As-site Sn in CaRu₂As₂ [I4/mmm, no. 139] (on 1 of 10 sublattice sites) was studied in GGA-PBEsol, where its substitution energy equals 0.99 eV.
Within HSE, a (110) film of PtSi (about 8 Å thick, with Ge for the outermost Si) is found to have a density of states within about 0.2 eV of the Fermi level of 0.264 states/eV per atom.
CeCuOTe [P4/nmm, no. 129] was studied in HSEsol, where its largest spin moment on one atom equals 0.915 μB.
the (110) Cd₂OTe surface [I4̄2d, no. 122] (film 8.2 angstroms in thickness) was studied in GGA-PBEsol, where its calculated band gap equals 0.65 eV.